| compound | symmetry | case | method | ΔE_ads of undissociated N₂ (relaxed and computed with an ML potential) [eV] |
|---|---|---|---|---|
| MnCo₅Ga₄ (112̄0) surface | #166 | - | PET-MAD | -0.89 |
| Zr₂InN MAX phase (101̄0) surface | - | - | PET-MAD | -0.87 |
| K₂MnAs₂ (010) surface | #72 | - | PET-MAD | -0.13 |
| Ho4PdGa12 | Im-3m | (100) surface | PET-MAD | -0.45 |
| L12 HfIr₃ (111) surface | - | - | PET-MAD | -0.95 |
| ZrNi₂Si₂ (103) surface | #139 | - | PET-MAD | -0.54 |